First-principles data

[rev-vdW-DF2//r2SCAN+rVV10] otherwise H-passivated Ge(001)-2×1 surface, reaction Ge2H6(g) → GeH3* + GeH3* (dissociative adsorption; GeH3 goes to the Ge atom and GeH3 to the Ga atom) at the two atoms of one dimer (bare Ge and bare Ga), 2.56 nm² cell (remark: not checked against measurements): adsorption energy before reaction (negative if bound) = -0.47 eV, reaction energy (from the separated reactants to the product) = -1.22 eV
[RPBE//r2SCAN+rVV10] adatom-reconstructed clean Ge(111)-2×2, reaction AsCl3(g) → AsCl2* + Cl* (dissociative adsorption; AsCl2 goes to the Ge rest atom and Cl to the Ge adatom) at an adatom and the nearest rest atom (bare Ge and bare Ge), 1.66 nm² cell (remark: not checked against measurements): adsorption energy before reaction (negative if bound) = 0.12 eV, reaction energy (from the separated reactants to the product) = -0.85 eV